Crystal  Symmetry  System  Theory  Remark  Result
α-Al2O3  R-3c  Hf on Al's site  r2SCAN with HSE06 band edges  such peaks were too low in GaN; this method missed its lab check on levels  emission maximum assuming radiative hole capture by a center of charge 0 5.71 eV
h-boron nitride  P6_3/mmc  zinc-on-boron substitution  r2SCAN+rVV10 with HSE06 band edges + a polaron self-interaction correction  such peaks were too low in GaN; this method missed its lab check on levels  PL peak position for radiative electron capture by the 0 charge state 2.48 eV
cubic yttrium oxide  Ia-3  copper-on-yttrium substitution, on the 8a site with 6 O neighbours at a mean 2.28 Å  r2SCAN with HSE06 band edges  such peaks were too low in GaN; this method missed its lab check on levels  emission maximum assuming radiative hole capture by a center of charge -2 1.76 eV
α-TeO2  P41212  In on Te's site  r2SCAN with HSE06 band edges  such peaks were too low in GaN  emission maximum assuming radiative hole capture by a center of charge -3 1.95 eV
beta-silicon nitride  -  beryllium-on-silicon substitution  r2SCAN with HSE06 band edges  such peaks were too low in GaN  PL peak position for radiative electron capture by the -1 charge state 3.22 eV
monoclinic ordered In0.125Al0.875N  Cm  manganese-on-aluminum substitution, an ordered alloy, on the 4b site with 4 N neighbours at a mean 1.90 Å  r2SCAN with HSE06 band edges  such peaks were too low in GaN; this method missed its lab check on levels  emission maximum assuming radiative hole capture by a center of charge -1 1.92 eV
cubic strontium titanate  -  cobalt-on-titanium substitution  r2SCAN with HSE06 band edges  such peaks were too low in GaN; this method missed its lab check on levels  PL peak position for radiative electron capture by the 0 charge state 1.45 eV
ferroelectric lithium niobate  R3c  ruthenium-on-lithium substitution  r2SCAN with HSE06 band edges  such peaks were too low in GaN  emission maximum assuming radiative hole capture by a center of charge +2 1.76 eV
orthorhombic GeAsSe  Pnna  fluorine-on-selenium substitution  r2SCAN+rVV10 with HSE06 band edges  a charge may not be stable; such peaks were too low in GaN; this method missed its lab check on levels  emission maximum assuming radiative hole capture by a center of charge 0 0.55 eV
yttrium aluminum garnet (YAG)  -  arsenic interstitial defect  r2SCAN with HSE06 band edges  a lower state may be missing; an unsure finite-size correction; such peaks were too low in GaN  PL peak position for radiative electron capture by the +5 charge state 1.86 eV
Al7BN8  Cm  La on B's site, an ordered alloy  r2SCAN with HSE06 band edges + a polaron self-interaction correction  the carriers may be the host's own; such peaks were too low in GaN  PL peak position for radiative electron capture by the +1 charge state 3.93 eV
wurtzite beryllium oxide  P6_3mc  chlorine-on-oxygen substitution  r2SCAN with HSE06 band edges  a charge may not be stable; such peaks were too low in GaN; this method missed its lab check on levels  emission maximum assuming radiative hole capture by a center of charge 0 5.88 eV